Computed values

We ran PBEsol on HSE06 geometries on the vacancy–aluminum complex (V$_{\mathrm{O}}$–Al$_{\mathrm{Zr}}$) in HfZrO$_{4}$ (Pc) (polar orthorhombic phase, Hf and Zr in alternate (001) planes, charge 0, spin 1/2, on the O site with 2 Hf and 2 Zr at a mean 2.19 Å, about C1 symmetry, nucleus: O with 2 Hf at 2.11 to 2.19 Å and 2 Zr at 2.19 to 2.36 Å, 4.11 Å from the atom with the most spin) (remark: the sign means little, as η is near 1) and found that its ¹⁷O quadrupole coupling constant is 1.13 MHz. When the zirconium–nitrogen complex (Zr$_{\mathrm{Al}}$–N$_{\mathrm{O}}$) in α-Al$_{2}$O$_{3}$ (R-3c) (charge -1, spin 1/2, about C1 symmetry, nucleus: O with 3 Al at 1.81 to 2.04 Å and 1 Zr at 2.22 Å, 2.22 Å from the atom with the most spin) is calculated with HSE06 hybrid DFT (remark: the sign means little, as η is near 1), the ¹⁷O quadrupole coupling constant is 2.53 MHz and the quadrupolar asymmetry parameter η$_{Q}$ is 0.93. We ran r2SCAN on HSE06 geometries on the titanium–carbon complex (Ti$_{\mathrm{Hf}}$–C$_{\mathrm{O}}$) in HfO$_{2}$ (Pca2$_{1}$) (charge +1, spin 1/2, on the O site with 3 Hf at a mean 2.10 Å, about C1 symmetry, nucleus: O with 2 Hf at 2.03 to 2.08 Å and 1 Ti at 2.17 Å, 2.78 Å from the atom with the most spin) (remark: this charge is never the stable one; the electron may be partly the host's own) and found that its ¹⁷O quadrupole coupling constant is -1.79 MHz and its site spin magnetisation (Voronoi-cell integration) is 0.023 electrons. When F on O's site next to Ge on Y's site in cubic Y2O3 (Ia-3) (charge -1, spin 1/2, on the Y site with 6 O at a mean 2.28 Å, about C1 symmetry, nucleus: O with 3 Y at 2.18 to 2.20 Å, 3.18 Å from the atom with the most spin) is calculated with r2SCAN on HSE06 geometries, the ¹⁷O quadrupole coupling constant is 0.81 MHz and the site spin magnetisation (Voronoi-cell integration) is 0.026 electrons. When Li on Ga's site next to S on O's site in beta-Ga2O3 (C2/m) (charge +1, spin 1/2, on the Ga site with 4 O at a mean 1.84 Å and the O site with 3 Ga at a mean 1.91 Å, about C1 symmetry, nucleus: O with 3 Ga at 1.84 to 1.90 Å, 3.22 Å from the atom with the most spin) is calculated with r2SCAN on HSE06 geometries (remark: this charge is never the stable one), the ¹⁷O quadrupole coupling constant is 7.11 MHz and the site spin magnetisation (Voronoi-cell integration) is 0.024 electrons. When a beryllium-for-zirconium substitution in baddeleyite (ZrO$_{2}$) (charge -1, spin 1/2, about C1 symmetry, nucleus: O with 3 Zr at 2.06 to 2.12 Å, 2.86 Å from the atom with the most spin) is calculated with r2SCAN on HSE06 geometries (remark: this charge is never the stable one), the ¹⁷O quadrupole coupling constant is -0.87 MHz and the site spin magnetisation (Voronoi-cell integration) is 0.016 electrons. We ran r2SCAN on HSE06 geometries on a cobalt-for-hafnium substitution in zircon-type HfSiO$_{4}$ (charge -1, spin 2, about C2v symmetry, nucleus: O with 1 Si at 1.59 Å and 1 Hf at 2.01 Å, 2.64 Å from the atom with the most spin, mean of 2 alike) and found that its ¹⁷O quadrupole coupling constant is -3.19 MHz and its site spin magnetisation (Voronoi-cell integration) is 0.022 electrons.